Compound & Space group & Case & Functional & Remark & Result \\
\hline
MoSi$_2$ & I4/mmm & vacancy-mediated migration of tungsten, substitutional on the Mo site, paired with V_Mo & r²SCAN & a structure wasn't relaxed in its final electronic state & Q$_{Bader}$(W), lowest-energy state 0.06 e; μ(W) in the lowest-energy state 0.0 Bohr magnetons; ground-state relaxation volume -2.7 Å³; shortest W-Si distance in the lowest-energy state 2.59 Å; shortest W-Mo distance in the lowest-energy state 3.19 Å \\
slab model of the orthorhombic Pbcn HfO$_2$ (101) surface (free-standing, 5 cation layers) & - & indexed with a = 4.9 Å, b = 5.7 Å, c = 5.2 Å, no adsorbates & r2SCAN+rVV10 & not checked against measurements & bond length averaged over cation layer 1 as counted from each of the two surfaces 2.043 Å; bond length averaged over cation layer 2 as counted from each of the two surfaces 2.088 Å; bond length averaged over cation layer 3 as counted from each of the two surfaces 2.070 Å \\